Computed values

## Mg2Sc2Au3Zn (P-4m2, no. 115), In-for-Mg substitution (In_{Mg}), site fraction 1/8
HSE06 results
remark: doubtful: it includes the strain energy of another functional's geometry
ΔE_sub: 0.10 eV

## Ti2N (P-31m, no. 162)
PBEsol+DMFT results
maximum dynamically screened moment of a d shell in the paramagnetic state: 0.134 μB
largest equal-time local magnetic moment of any d shell: 1.560 μB
mass enhancement factor: 1.214

## half-Heusler MgPdSb, (110)-oriented surface, 11.1 Å slab
r2SCAN results
γ_surf: 0.94 J m-2

## LaIr2GeP (Cmme)
PBEsol results
density of states N(E) averaged over approximately E_F ± 0.4 eV: 0.525 states/eV per atom

## Hf4SiC2 (P2_1/m, no. 11), neutral vacant Si site (Vac_{Si}), supercell size: 28 atoms, reference: pure elements
HSE06 results
remark: doubtful: it includes the strain energy of another functional's geometry
formation energy E_f: 2.77 eV

## Nb7Au (P4/mmm, no. 123), neutral Au on the Nb site (Au_{Nb}) (site 2 of 3), Au-rich limit, 32-atom supercell
HSE06 results
remark: doubtful: it includes the strain energy of another functional's geometry
formation energy E_f: 0.52 eV

## RuCd2C6N6 (P-31m), As substituting for N, 16.7% As
PBEsol results
calculated largest eigenvalue gap in the neighborhood of the Fermi level: 2.658 eV
calculated HOMO-LUMO energy gap ΔE_HL: 2.658 eV

## Sc5AgSe8 (F-43m, no. 216)
PBEsol results
calculated energy gap: 1.11 eV

## Au4In3Sn3 (P3m1, no. 156), Ag-for-Au substitution (Ag_{Au}) (site 1 of 4), site fraction 1/12
PBEsol results
ΔE_sub: 0.55 eV

## Ta3In2Se6 (R32, no. 155)
HSE06 results
density of states N(E) averaged over approximately E_F ± 0.4 eV: 0.256 states/eV per atom

## Li2EuGeS4 (I-42m, no. 121), (100)-oriented surface, 16.2 Å slab
HISS results
max. atomic spin moment m_s: 6.946 μB

## Mg2YPd (Cmcm), (001) surface, 12.4 Å film
PET-OMat-S (machine-learned potential) results
γ_surf: 0.88 J m-2

## Fe7GaN2 (Fm-3m), O substituting for N, 1 in 8
PBEsol+DMFT results
maximum dynamically screened moment of a d shell in the paramagnetic state: 2.575 μB
largest equal-time local magnetic moment of any d shell: 2.804 μB

## Bi2AsSe (R-3m, no. 166)
HSE06 results
calculated energy gap: 0.00 eV

## SrBiO3 (R-3, no. 148), (11-20)-oriented surface, 6.1 Å slab
MACE-MPA-0 (machine-learned potential) results
γ_surf: 0.52 J m-2

## HfTi3Se8 (P-3m1, no. 164)
N12 results
density of states N(E) averaged over approximately E_F ± 0.4 eV: 0.345 states/eV per atom

## TiRh2Ni (P4/mmm), neutral Ni-on-Rh antisite, 32-atom cell
r2SCAN results
density of states N(E) averaged over approximately E_F ± 0.4 eV: 0.846 states/eV per atom

## MnFeIrAl (R3m, no. 160), Pt-for-Fe substitution (Pt_{Fe}), site fraction 1/8
MACE-MPA-0 (machine-learned potential) results
ΔE_sub: -0.98 eV

## NbTi5C6 (C2/m), (010) surface, 13.8 Å film
r2SCAN+SOC results
remark: doubtful: it includes the strain energy of another functional's geometry
γ_surf: 3.77 J m-2

## Sr3Al2Hf3O12 (R3, no. 146), neutral vacant Al site (Vac_{Al}) (site 2 of 2), 40 atoms/cell
r2SCAN results
net spin magnetisation per cell: 3 μB
max. atomic spin moment m_s: 0.610 μB

## Ca2PdCuAl4 (Amm2, no. 38), (010)-oriented surface, 6.2 Å slab
vdW-DF2 results
density of states N(E) averaged over approximately E_F ± 0.2 eV: 0.751 states/eV per atom

## K2FeO6I (Fm-3m)
LDA results
remark: not the ground state
calculated HOMO-LUMO energy gap ΔE_HL: 0.000 eV

## Na4CdHgSn2Se8 (P-42m, no. 111)
PET-OMAD-S (machine-learned potential) results
volume per atom: 24.5 Å^3/atom

## Nb2Pd (I4/mcm), (100) surface, 6.3 Å film
LDA results
remark: doubtful: it includes the strain energy of another functional's geometry
γ_surf: 2.21 J m-2

## Co3Pt (I4/mmm, no. 139), (100)-oriented surface, 3.6 Å slab
PBEsol+DMFT results
calculated energy gap: 0.00 eV

## BaSrZn2Sn2 (P-3m1, no. 164), (11-20)-oriented surface, 4.6 Å slab
r2SCAN results
E_vac − E_CBM: 2.74 eV

## KLi2F3 (I4/mmm, no. 139), neutral vacant Li site (Vac_{Li}), 54 atoms/cell
LC-ωPBE results
calculated largest eigenvalue gap in the neighborhood of the Fermi level: 10.61 eV
calculated HOMO-LUMO energy gap ΔE_HL: 4.147 eV
net spin magnetisation per cell: 1 μB
max. atomic spin moment m_s: 0.223 μB

## Hf4S3Se3Te2 (P1, no. 1)
r2SCAN+D3(BJ) results
density of states N(E) averaged over approximately E_F ± 0.4 eV: 0.147 states/eV per atom

## BaMgSi (Pnma)
MACE-MPA-0 (machine-learned potential) results
incompressibility: 37 GPa

## IrNiO4 (P2/c, no. 13), (001)-oriented surface, 5.0 Å slab
LDA results
net magnetic moment μ: 0.00 μB/atom

## EuHgPb (P6_3mc, no. 186), (10-10)-oriented surface, 17.2 Å slab
HSE06 results
calculated energy gap: 0.00 eV

## Ca2NiC2 (P-3m1, no. 164)
PBEsol results
incompressibility: 80 GPa